First-principles data

DFT (PBEsol) gives the (100) surface of MgInAl (space group P4/nmm) (9.3 Å film) a work function of 3.9 eV.
HSE06 hybrid DFT gives the (100) surface of Ba4LaO5 (space group I4) (8.5 Å film) a work function of 2.4 eV.
r2SCAN meta-GGA predicts that the (100) surface of Y2IrNiAl (space group Imm2) (8.3 Å film) has a work function of 3.5 eV.
HSE06 hybrid DFT predicts that a (100)-oriented Sn5As4P surface (space group I4/mmm) (8.0 Å thick layer) has a work function of 4.9 eV.
WC predicts that the (001) surface of MgScZn3 (space group Cmcm) (8.7 Å film) has a work function of 4.2 eV.
GAM gives a (10-10)-oriented Rh2Cr surface (space group P63/mmc) (6.9 Å thick layer) (remark: doubtful) a work function of 4.4 eV.
r2SCAN meta-GGA predicts that a thin film exposing the (100) face of CrP2 (approx. thickness 7 Å, Mo instead of the outermost Cr) has a work function of 4.5 eV.
HISS predicts that a (110)-oriented Zn4Ru surface (space group I4/m) (8.8 Å thick layer) has a work function of 3.4 eV.
MS-B86bl predicts that a (001)-oriented MoZrSi surface (space group Pnma) (16.3 Å thick layer) has a work function of 3.9 eV.
HSE06 hybrid DFT gives the (100) surface of SrNi2Ga2 (space group P4/nmm) (8.4 Å film) a work function of 3.4 eV.
r2SCAN+D3(BJ)+SOC predicts that a (100)-oriented Al2AuTi3 surface (space group Cmmm) (7.8 Å thick layer) has a work function of 4.1 eV.
DFT (PBEsol) gives a (001)-oriented Cu3Ag surface (space group Imma) (14.8 Å thick layer) a work function of 4.6 eV.